Calculated properties

With PBEsol, we obtain for a neutral B interstitial in C15 HfZn2 (Fd-3m) (24-atom cell, Zn-rich) a formation enthalpy of 1.42 eV. With PBE, we obtain for orthorhombic CdHg4Se4Te(010) (Imm2, No. 44) (9.0 Å thick film) a mean nearest-neighbor separation of 2.653 Å, a geometric slab thickness excluding atomic radii of 7.308 Å and a minimum interatomic distance of 2.621 Å. With PBEsol, we obtain for trigonal Co2Ni(0001) (P-3m1, No. 164) (12.0 Å thick film) a calculated band gap E_g of 0.00 eV. With PBE, we obtain for tetragonal Cd2EuHg2Lu3 (P-4m2, No. 115) a formation energy from the elements of -0.37 eV atom⁻¹. Calculations on monoclinic C2Ge3Si3Sn2 (Cm, No. 8) with r2SCAN yield a lattice parameter a of 6.509 Å, a b-axis lattice constant of 3.758 Å and a unit cell dimension c of 15.85 Å. With PBEsol, we obtain for orthorhombic Mo2W(001) (Fmmm, No. 69) (20.0 Å thick film) a surface formation energy of 3.16 J/m^2. Calculations on InSb3Te6 (Cm) with r2SCAN+D4 yield a density of states within about 0.4 eV of the Fermi energy of 0.129 states/eV per atom. With PBE, we obtain for the (100) surface of Si3C2Ge (I-4m2) (8.1 Å film) a vacuum work function of 4.63 eV.